Crystal & Symmetry & System & Theory & Remark & Result \\
\hline
gaseous TaF5(thf)⁺ & - & doublet, in loosely held pieces, cation of: pentafluoro(tetrahydrofuran)tantalum & ωB97X-D3(BJ) & - & zero-point energy 3.450 eV \\
wurtzite CoO(0001) with 5.7 bridging OH per nm² (a model of cobalt's native oxide) & - & HfCl4 adsorbed on a full inhibitor layer of aniline (bound by aniline + OH* → C6H6N* + H2O; 3.6 per nm²), 1.40 nm² cell, gas at 10 Pa & transition-state theory on optB88-vdW//r2SCAN+rVV10 & not checked against measurements; this method nearly closes the oxide's gap; with estimated vibrations & log10 of the equilibrium fractional coverage by the intact molecule, ignoring reactions (250 °C) 0.0 \\
YReB$_{4}$ & Pbam & r2SCAN structure, axes c < a < b & LAK & - & ballistic conductance per area (across the (001) plane) 0.237 ×10¹⁵ S/m²; ballistic conductance per area (across the (100) plane) 0.287 ×10¹⁵ S/m²; ballistic conductance per area (across the (010) plane) 0.194 ×10¹⁵ S/m²; ballistic conductance per area (across the (110) plane) 0.273 ×10¹⁵ S/m²; ballistic conductance per area (across the (101) plane) 0.266 ×10¹⁵ S/m²; ballistic conductance per area (across the (011) plane) 0.237 ×10¹⁵ S/m² \\
free-standing (011) slab of polar orthorhombic (Pca21) Hf$_{0.5}$Zr$_{0.5}$O$_{2}$ with 8 cation layers & - & polar axis c, Hf and Zr in alternate planes, with 3 × (O replaced by NH) on each face per 37 Å² cell & r2SCAN+rVV10 & not checked against measurements; it may have no barrier to the lower form; only metastable & mean bond length in cation layer 7 (counted from the polarization's positive face) 2.175 Å; mean bond length in cation layer 8 (counted from the polarization's positive face) 2.132 Å \\
L12 TaIr3 & Pm-3m & r2SCAN structure & HSE06 + Boltzmann transport with a constant mean free path & the same calculation in r2SCAN missed its lab check & apparent carrier density from the size of the mean Hall coefficient at 295 K 14.7 ×10²² cm⁻³; Hall mobility at 295 K per nm of mean free path 0.278 cm²/(V s) \\
otherwise clean Si(001)-(2×1) surface & - & reaction GeH2C4H9* → GeH2* + H* + CH2C(CH3)2(g) (β-hydride elimination; the group's β H atom goes to a surface Si atom that is three or more bonds from its site) at the two atoms of one dimer (Si-GeH2C4H9 and Si-H), 2.36 nm² cell & rev-vdW-DF2//r2SCAN+rVV10 & not checked against measurements; a lower path may exist; the saddle covers only part of the step & activation barrier (from the start of the path) 0.90 eV; reverse barrier (from the adsorbed products) 0.06 eV; overall barrier (largest rise from any state to a later one, desorption included) 1.92 eV \\
SrAg$_{2}$Si$_{2}$ & I4/mmm & r2SCAN structure & PBEsol + Boltzmann transport with a constant mean free path & the same calculation in r2SCAN missed its lab check & apparent carrier density from the size of the mean Hall coefficient at 295 K 12.4 ×10²² cm⁻³; Hall mobility at 295 K per nm of mean free path 0.327 cm²/(V s) \\
gas-phase reaction PH2(NEt2) → PH + HNEt2 & - & - & PBE0-D3(BJ) & not checked against measurements; the products need a change of spin & activation enthalpy at 298 K (one step) 203.3 kJ/mol; activation entropy at 298 K and 1 bar (one step) -3 J/(mol K) \\
C in place of one Si atom 0.6 Å below the Co/Si-terminated CoSi(100) surface & - & C relaxes off the site & rev-vdW-DF2 & this method missed its lab check on pure metals; the clean slab may be magnetic & substitution energy (C taken from gaseous CH4 minus 2 H2, Si returned to solid Si) 3.97 eV \\
beta-Ga$_{2}$O$_{3}$ (C2/m) containing 3.2×10²¹ antimony atoms per cubic centimeter in place of 8.33% of its gallium atoms & - & periodic array of neutral dopants, site beside 6 O, at the undoped r2SCAN lattice, site symmetry m, no spin-orbit coupling & HSE06 on r2SCAN geometries & not checked against measurements; one dopant per cell can't show mixed charge states & number of free carriers per dopant in the host's bands 0.00 \\
hydroxylated m-ZrO$_{2}$($\bar{1}$11) slab with 4.5 bridge-bonded OH per nm² of surface & - & O atom (in C7H12NOZr; bonded to H and Zr, and to Zr of the surface) of the adsorbed product of the step O-Zr(C5H5)(NMe2)2* + H2O → O-Zr(C5H5)(NMe2)(OH)* + HNMe2 (earlier: ZrCp(NMe2)3 binds at O-H and loses NMe2 as HNMe2), coverage 0.75 per nm² & HSE06 ΔSCF on r2SCAN+rVV10 geometries & not checked against measurements; the product may have lower forms & core-level O 1s binding-energy shift (relative to O bonded to 2 H in gaseous H2O) -3.23 eV \\
gaseous WCl5(OEt) & - & - & PBE0-D3(BJ) & - & dipole moment 4.35 D; HOMO energy -8.68 eV; calculated HOMO-LUMO gap 3.97 eV; zero-point energy 203.4 kJ/mol; standard entropy at 298 K 493 J/(mol K); harmonic wavenumber of the strongest infrared band 368 cm-1 \\
pair of neutral C and Si atoms in vacuum & - & lowest electronic state found, spin-unrestricted & scalar-relativistic r2SCAN & - & expectation value of S² (0.3 Å apart) 0.00; expectation value of S² (0.35 Å apart) 0.00; expectation value of S² (0.4 Å apart) 0.00; expectation value of S² (0.45 Å apart) 0.00; expectation value of S² (0.5 Å apart) 0.00; expectation value of S² (0.6 Å apart) 0.00 \\
the aqueous equilibrium [Cu(H2O)6]²⁺ + C6H5O⁻ ⇌ [Cu(C6H5O)(H2O)5]⁺ + H2O & - & ligand, in any protonation state: phenolate & r2SCAN-D4/SMD//B3LYP-D4 with no outer waters & the same calculation in ωB97M-V/SMD missed its lab check; the method's mean absolute error on like measurements is 8.8 log units & log10 of the binding constant at 25 °C 14.4 \\
interstitially dissolved O at the (112)[1$\bar{1}$0] symmetric tilt boundary in θ-CuAl$_{2}$ & - & one solute atom per 0.83 nm² & RPBE & not checked against measurements & segregation energy from an interstitial site in bulk CuAl2 (negative if bound) (most stable site) -0.23 eV \\
gaseous NbI3 & - & name: niobium triiodide & ωB97M-V without VV10//ωB97X-D3(BJ) & not checked against measurements & mean static electronic polarizability 25.5 Å³ \\
the aqueous oxidation of the In-P bond of In(OH)2(H2O)-PH2 (a cluster model of InP) by Cl2 & - & 3 further explicit waters, etchant at 1 mol/L, multistep oxidation & PBE0-D3(BJ)/SMD//B3LYP-D4 & this method missed its lab check; rough, as its top isn't a saddle; the metal has fewer neighbors than in many solids, so may react far more easily than its film; the metal may hold too few waters; ωB97M-V's barriers on metals are below measured ones & Gibbs energy barrier at 25 °C (largest rise from the reactants or any minimum reached first) 7.7 kJ/mol; log10 of the Eyring rate per bond in s⁻¹ (25 °C, 1 mol/L of etchant) 11.5 \\
W & Im$\bar{3}$m & freestanding 0.67-nm-thick (110)-oriented thin film, 3 atomic layers, with 7 F atoms/nm² adsorbed in an ordered layer on the top face & PBEsol on rescaled r2SCAN geometries & this method missed its lab check on elements' work functions & work function (mean of the top and bottom faces) 5.11 eV \\
first intermediate in the aqueous oxidation of the Si-H bond of SiH2F-H by H2O2 & - & 3 further explicit waters, etchant at 1 mol/L, multistep oxidation; at this point: adduct & B3LYP-D4/C-PCM & - & Si-H distance (bond to the leaving group) 1.474 Å; Si-O distance (new bond) 2.288 Å; angle between the new bond and the bond to the leaving group 83 degrees \\
LiPd$_{2}$Sn & Fm$\bar{3}$m & - & HSE & not checked against measurements; the lattice has imaginary phonons at 295 K in one or more functionals & ballistic conductance per area (across the (001) plane) 0.903 ×10¹⁵ S/m²; ballistic conductance per area (across the (110) plane) 0.894 ×10¹⁵ S/m²; ballistic conductance per area (across the (111) plane) 0.915 ×10¹⁵ S/m²; ballistic conductance per area (mean over all planes) 0.903 ×10¹⁵ S/m² \\
thermal ALD of Ru on Ru(0001) using Ru(CO)$_{5}$ and N$_{2}$O & - & doses: 10 Pa for 2 s then 100 Pa for 10 s, with 5 s purges & a mean-field microkinetic model on r2SCAN+rVV10//rev-vdW-DF2 (worse than guessing on published processes) & this model missed its lab check; the model has no sink for the precursor's carbon, so any that stays limits growth; unlimited, CVD-like growth from an endless supply of gas, with solid C favoured & net Ru growth per cycle (100 °C) 2.0 atoms/nm²; net Ru growth per cycle (200 °C) 210 atoms/nm²; net Ru growth per cycle (300 °C) 31000 atoms/nm²; net Ru growth per cycle (400 °C) 130000 atoms/nm² \\
*SiHF$_{2}$ → *SiHF + *F over Rh(111) & - & - & rev-vdW-DF2 & this method missed its lab check & activation barrier from the adsorbed reactant 1.23 eV \\
SiO$_{2}$/Si$_{3}$N$_{4}$ interface & - & model's 2 Si atoms bonded to three N and one H in the amorphous Si3N4 in a stack & PBEsol on HSE06 geometries & atoms' shifts narrowly missed their lab check; one small model of the interface; the frozen core made Si's shifts 12% too large in test molecules & mean initial-state Si 2p binding-energy shift (relative to the mean line inside the amorphous Si3N4) -0.49 eV; lowest initial-state Si 2p binding-energy shift (relative to the mean line inside the amorphous Si3N4) -0.55 eV; highest initial-state Si 2p binding-energy shift (relative to the mean line inside the amorphous Si3N4) -0.42 eV \\
gaseous Zr(NEtMe)4 & - & name: tetrakis(ethylmethylamido)zirconium (TEMAZ) & B2GP-PLYP-D3(BJ)//ωB97X-D3(BJ) & not checked against measurements & vertical ionization energy 7.30 eV; adiabatic ionization energy 6.63 eV \\